Computed values

r²SCAN+D3(BJ) gives alpha-mercury sulfide (at 1 GPa) a hole effective mass m$_{h}$* harmonically averaged over directions of 1.122 m_e.
r²SCAN+D4 predicts that C$_{14}$H$_{10}$N$_{4}$ [P$\bar{1}$, triclinic] (remark: doubtful) has a hole effective mass m$_{h}$* harmonically averaged over directions of 2.611 m_e.
r2SCAN meta-GGA gives the Sr-Pt-Au-Ga compound Sr$_{2}$Pt$_{3}$AuGa$_{4}$ [P$\bar{4}$m2, tetragonal] (-1% biaxial strain in the (001) plane) a density of states within about 0.2 eV of the Fermi energy of 0.469 states/eV per atom, a ΔE vs. the undeformed cell of 0.823 meV per atom and a direction-averaged in-plane stress σ$_{ip}$ (positive for tension) of -0.619 GPa.
r2SCAN meta-GGA gives the rubidium manganese bromide Rb$_{2}$MnBr$_{4}$ [Fmmm, orthorhombic] a cell volume per atom of 34.5 Å³/atom.
PET-OMAD-S (machine-learned potential) predicts that Ba$_{4}$I$_{5}$P [Immm, orthorhombic] has a formation energy from the elements of -1.73 eV per atom.
r²SCAN+D3(BJ) predicts that the barium calcium magnesium arsenide BaCaMg$_{4}$As$_{4}$ [Cmme, orthorhombic] has a cell volume per atom of 24.0 Å³/atom.
PET-OMat-S (machine-learned potential) predicts that La3Ni2Ge2 [Immm] has a cell volume per atom of 23.8 Å³/atom.
r²SCAN+rVV10 gives SSe$_{5}$Sn$_{2}$Ti [P3m1, trigonal] an elastic stiffness c13 of 11.51 GPa, an elastic stiffness c33 of 31.18 GPa, an elastic stiffness c44 of 8.68 GPa and a Poisson's ratio ν$_{H}$ in the Hill approximation of 0.247.
HSE06 hybrid DFT gives the Fe-Al-Ga compound Fe$_{2}$Al$_{3}$Ga [Fd$\bar{3}$m, cubic] a density of states within about 0.4 eV of the Fermi energy of 0.331 states/eV per atom.
DFT (PBEsol) predicts that Ag$_{3}$Ba$_{2}$Sn$_{3}$SrY$_{3}$ [Imm2, orthorhombic] has a cell volume per atom of 28.2 Å³/atom.
HSEsol gives Cu4In2SnSb [Pm] a theoretical band gap of 0.00 eV.
DFT (PBEsol) gives CSnTi$_{2}$ MAX phase a density of states within about 0.2 eV of the Fermi energy of 0.459 states/eV per atom.
PET-OMat-S (machine-learned potential) gives the strontium copper nickel phosphide Sr$_{2}$CuNi$_{3}$P$_{4}$ [P$\bar{4}$m2, tetragonal] (remark: without LO-TO splitting) a highest-frequency Γ mode without LO–TO splitting of 322 cm^-1.
DFT (PBEsol) gives the potassium vanadium chloride KVCl$_{6}$ [F$\bar{4}$3m, cubic] (+2% uniaxial strain along [111]) a theoretical band gap of 0.71 eV.
MACE-MPA-0+D3(BJ) (machine-learned potential) predicts that Ba4Bi2S [I4/mmm] has a formation energy from the elements of -1.18 eV per atom.
WC predicts that Co$_{3}$GeSi [Cmcm, orthorhombic] (remark: doubtful: it includes the strain energy of another functional's geometry) has a formation energy from the elements of -0.22 eV per atom.